Q: What does r²SCAN give for a statistically disordered mixed crystal of NiPt₀.₇₅Fe₀.₂₅ [P4/mmm]?
A: The mixing enthalpy is -29.0 meV/atom, the ΔH_mix/[x(1 − x)] is -0.309 eV per shared site, the net spin moment ms is 0.94 μB per atom, the theoretical density is 14.29 g/cc and the relative excess volume V^E/V_Vegard is 0.9 %.

Q: What does r2SCAN+rVV10 give for a statistically disordered mixed crystal of InGaP (In content 89.2%) [F-43m]?
A: The mixing enthalpy is 7.7 meV/atom, the ΔH_mix/[x(1 − x)] is 0.159 eV per shared site, the theoretical density is 4.71 g/cc and the relative excess volume V^E/V_Vegard is -0.1 %.

Q: What does r2SCAN+rVV10 give for a statistically disordered mixed crystal of GeSSe (Se content 25%) [Pnma]?
A: The mixing enthalpy is 3.7 meV/atom, the ΔH_mix/[x(1 − x)] is 0.039 eV per shared site, the theoretical density is 4.44 g/cc and the relative excess volume V^E/V_Vegard is 0.4 %.

Q: What does r²SCAN give for a random alloy of LaY0.5Pd0.5O3 [Pnma]?
A: The mixing enthalpy is 19.9 meV/atom, the ΔH_mix/[x(1 − x)] is 0.398 eV per shared site, the theoretical density is 6.67 g/cc and the relative excess volume V^E/V_Vegard is 0.4 %.

Q: What does r²SCAN give for a statistically disordered mixed crystal of Zn₀.₈₇₅Pt₀.₁₂₅O [P6₃mc] (remark: The cell didn't keep the structure that is given, since its atoms moved up to 1.1 Å from their sites, so its values are those of a distorted form)?
A: The mixing enthalpy is 42.2 meV/atom, the ΔH_mix/[x(1 − x)] is 0.771 eV per shared site, the net spin moment ms is 0.03 μB per atom, the theoretical density is 6.74 g/cc and the relative excess volume V^E/V_Vegard is 0.8 %.

Q: What does r²SCAN give for a statistically disordered mixed crystal of Ti₀.₉₅Zr₀.₀₅O₂ [Pbca]?
A: The mixing enthalpy is 4.7 meV/atom, the ΔH_mix/[x(1 − x)] is 0.296 eV per shared site, the theoretical density is 4.18 g/cc and the relative excess volume V^E/V_Vegard is 0.0 %.

Q: What does r²SCAN give for a statistically disordered mixed crystal of (Al₀.₉₇₉Dy₀.₀₂₁)₂O₃ [R-3c]?
A: The mixing enthalpy is 19.0 meV/atom, the ΔH_mix/[x(1 − x)] is 2.333 eV per shared site, the theoretical density is 4.15 g/cc and the relative excess volume V^E/V_Vegard is 0.0 %.

Task: estimate the r²SCAN result for a statistically disordered mixed crystal of Pt₀.₅Pd₀.₅S [P4₂/m].
Answer: mixing enthalpy -3.1 meV/atom, ΔH_mix/[x(1 − x)] -0.025 eV per shared site, theoretical density 8.77 g/cc and relative excess volume V^E/V_Vegard 0.1 %